Simulation summary

compound & symmetry & method & DOS near E_F (about ±0.2 eV) [states/eV per atom] \\
\hline
trigonal LiSe₆Ti₃ & P3̄m1 & LDA (VWN) & 0.429 \\